{"compound": "Rh₃Pb₂S₂", "space_group": "R-3m, no. 166", "system": "r2SCAN-optimized geometry", "method": "LAK + Boltzmann transport with a constant relaxation time", "remark": "the same calculation in r2SCAN missed its lab check on Hall coefficients for a constant mean free path", "weak-field ordinary Hall coefficient at 295 K with the magnetic field along the a axis [×10⁻¹⁰ m³/C]": -4.72, "ordinary part of the weak-field Hall coefficient at 295 K for H//c (RH < 0 if electron-like) [×10⁻¹⁰ m³/C]": 1.12, "directionally averaged low-field Hall coefficient R0 at T = 295 K [×10⁻¹⁰ m³/C]": -2.77}
{"compound": "Mg solute at the Σ17 (530)[001] symmetrical tilt GB in bcc Mo", "system": "area per solute atom of 0.87 nm²", "method": "DFT (r2SCAN)", "remark": "not checked against measurements", "free-surface segregation energy, ΔE_seg^FS, relative to substitutional solute in bulk Mo, for the lowest-energy site on either fracture surface (negative = segregation favored) [eV]": -2.20}
{"compound": "WOCl₄ adsorbed on bare TiSi₂(001), Strukturbericht type C54", "system": "adsorbed without dissociation, 0.64/nm²", "method": "rev-vdW-DF2", "remark": "not checked against measurements; the thin slab distorts; the surface is metastable, as it has a lower form", "Ead (negative values indicate attraction to the surface) [eV]": -5.62}
{"compound": "polar o-Hf₀.₅Zr₀.₅O₂ co-doped with cation-site Ta (3.12%) and anion-site N (1.56%)", "system": "unstressed, one Zr₁₆Hf₁₅TaO₆₃N special quasi-random structure, single-domain, long axis labelled 1, positive 3 along the polarization relative to the fluorite parent phase", "method": "r2SCAN+rVV10", "electronic (clamped-ion) part of the piezoelectric coefficient e33 [C/m2]": 0.64, "ionic contribution to the piezoelectric coefficient e33 [C/m2]": -2.12, "elastic constant C33 without internal-strain relaxation [GPa]": 442}
{"compound": "Mo2N", "space_group": "I41/amd", "system": "interstitial Ti", "method": "DFT (r2SCAN)", "remark": "not checked against measurements; the host's order may not be its lowest; the perfect host can distort, which makes this less sure; a lower, rearranged form of the interstitial may be missing", "E_sol(Ti) vs. bulk Ti [eV]": 4.52}
{"compound": "(2×1) oxygen-covered W(110) surface at half-monolayer coverage in threefold sites", "system": "reaction Hf(NMe2)4 → Hf(NMe2)3* + NMe2* (dissociative adsorption), surface cell area 1.13 nm²", "method": "r2SCAN+rVV10", "remark": "crowded by its periodic images; the saddle covers only a later part of the step", "d(Hf–N) at the TS (bond cleaved) [angstrom]": 2.84, "lower bound on the TS imaginary frequency [cm⁻¹]": 24}
{"compound": "amorphous SiO2 with 4.1 OH per nm²", "system": "reaction O-H* + Hf(NMe2)4 → O-Hf(NMe2)3* + HNMe2 (Hf(NMe2)4 = tetrakis(dimethylamido)hafnium) at a full inhibitor layer of bis(dimethylamino)dimethylsilane (bound by SiMe2(NMe2)2 + H* → SiC4H12N* + C2H7N; 2.1 per nm²), 1.45 nm² cell, gas at 10 Pa", "method": "transition-state theory on optB88-vdW//r2SCAN+rVV10", "remark": "not checked against measurements; one patch of a glass that a learned potential made; the slab has a lower form; with estimated vibrations", "log10 of the net rate per site in s⁻¹ at 150 °C, ignoring competing reactions": 0.4, "log10 of the net rate per site in s⁻¹ at 250 °C, ignoring competing reactions": -0.4, "log10 of the net rate per site in s⁻¹ at 350 °C, ignoring competing reactions": -1.0}
{"compound": "(O₂)_i in amorphous In–Ga–Zn–O (In:Ga:Zn = 4:1:1)", "system": "mean over sites beside voids", "method": "DFT (r2SCAN)", "remark": "a learned potential made the glass; not checked against measurements, and a related check on crystals missed", "effective U of the defect [eV]": 0.16}
{"compound": "the aqueous cleavage of the Ge-Ge bond of GeH2(GeH3)-GeH3 (a cluster model of germanium) by OH⁻", "system": "3 further explicit waters, etchant at 1 mol/L, direct path with no adduct", "method": "LC-ωPBE-D3(BJ)/SMD//B3LYP-D4", "remark": "this method missed its lab check; the vibrations don't confirm a saddle", "free-energy barrier from the infinitely separated reactants to the first TS at 25 °C (Ge–O bond formation, Ge–Ge bond rupture and H transfer) [kJ/mol]": 104.8}
{"compound": "an O vacancy with added Cl near the interface of amorphous Al2O3 on bixbyite In2O3(001)", "system": "0.1 Å into the amorphous Al2O3 from interface 1", "method": "hybrid DFT (HSE06)", "remark": "one site in one model; shallow levels aren't counted", "equilibrium charge state at any Fermi energy within the band gap of bixbyite-phase In₂O₃ [e]": 1}
{"compound": "elemental ruthenium", "space_group": "P6₃/mmc, no. 194", "system": "free-standing (0001) nanofilm (thickness 0.64 nm), slab of 3 atomic layers, ordered Cl adlayer (7.9 atoms/nm²) on the top surface, 300 K, transport along [1-100]", "method": "DFT (r2SCAN)", "remark": "not checked against measurements; the adsorbed atoms are so close that they probably repel and overlap", "ballistic Landauer conductance per unit width at μ − EF = -0.2 eV [G₀/nm]": 12.3, "ballistic Landauer conductance per unit width at μ − EF = -0.1 eV [G₀/nm]": 12.2, "ballistic Landauer conductance per unit width at μ − EF = +0.1 eV [G₀/nm]": 11.9, "ballistic Landauer conductance per unit width at μ − EF = +0.2 eV [G₀/nm]": 12.0}
{"compound": "gaseous tris(dimethylamido)aluminium dimer ([Al(NMe2)3]2)", "system": "C atom (bonded to 3 H and N; C-N 1.48 Å; one of 4 alike), molecule in isolation", "method": "r2SCAN ΔSCF on r2SCAN+rVV10 geometries", "remark": "its lab check passed, but lacked some of these elements", "C 1s CEBE (vs. vacuum, calibrated to one measured line) [eV]": 291.19, "C 1s CLS relative to C coordinated to 4 H in an isolated CH₄ molecule [eV]": 0.35, "initial-state contribution to the carbon 1s chemical shift from carbon with 4 bonded hydrogen neighbours in CH₄ vapour [eV]": 1.40, "C 1s final-state shift (screening part only) vs. C bonded to 4 H in CH₄(g) [eV]": -1.05}
{"compound": "gaseous ZnMe(NiPr2)", "method": "PBE0-D3(BJ)", "d(Zn-C), centre to ligand [angstrom]": 1.913, "d(Zn-N), centre to ligand [angstrom]": 1.819, "intrinsic atomic orbital partial charge on the central zinc [e]": 1.25, "QTAIM charge on the central Zn [e]": 0.92}
{"compound": "gaseous COI2", "system": "name: diiodooxocarbon", "method": "ωB97X-D3(BJ)", "q_Hirshfeld(C) [e]": 0.08, "q_Hirshfeld(O) [e]": -0.18, "per-atom I Hirshfeld charge [e]": 0.05}
{"compound": "clean AlN (10-10)", "system": "reaction NH3(g) → NH2* + H* (dissociative adsorption; NH2 goes to the Al atom and H to the N atom) at two top atoms that surface each other across a trough (bare Al and bare N), surface cell area 1.23 nm²", "method": "transition-state theory on ωB97M-V//r2SCAN+rVV10", "remark": "r2SCAN+rVV10 missed its lab check on barriers", "log10 of the rate constant in s⁻¹ from the adsorbed state at 1100 °C": 12.5, "log10 of the rate constant in s⁻¹ from the adsorbed state at 1350 °C": 12.6}
{"compound": "Cl on the Al site at the Σ5 (210)[001] symmetric tilt grain boundary of L1_2 Al₃Sc", "system": "areal solute density 0.89 atoms/nm²", "method": "r2SCAN + Landauer transport", "remark": "this method missed its lab check on pure metals' clean boundaries", "increase in resistance-area product over the clean boundary [fΩ m²]": 0.2, "area-specific resistance [fΩ m²]": 1.74, "average electron reflection coefficient [%]": 50.1, "conductance per area from the Landauer formula [×10¹⁵ S/m²]": 0.2874}